Calculated properties

formula; space group; method; colour CIELAB (L*); colour CIELAB (a*); colour CIELAB (b*); colour CIELAB (C*)
In₈Ga; I4/mmm; r2SCAN meta-GGA; 96; 0.00; 0.00; 0.00
Sr₂Ir₂GaSi; P4mm; r2SCAN meta-GGA; 72; 3; 8; 9
ScZrZn₄; F-43m; r2SCAN meta-GGA; 79; 2; 14; 14
La₂ScIn; P4/mmm; r2SCAN meta-GGA; 81; 4; 1; 5
Sc₃Zr₃PdTe₂; P-62m; r2SCAN meta-GGA; 79; -3; 4; 5
ScAgSi; Pnma; r2SCAN meta-GGA; 78; 1; 5; 5
FePt₄; I4/m; r2SCAN meta-GGA; 86; 1; 2; 2
CaAuSi2; P21/m; r2SCAN meta-GGA; 76; 0.00; -1; 1
Rh2SnSb; P21/m; r2SCAN meta-GGA; 78; 1; 6; 6
TaPd₅Pt₂; Pbam; r2SCAN meta-GGA; 84; 1; 3; 3
Ti3RhPdIn3; P-6; r2SCAN meta-GGA; 78; -2; 5; 6
Nb₂Pd₉Te; P4/mmm; r2SCAN meta-GGA; 82; 0.00; 3; 3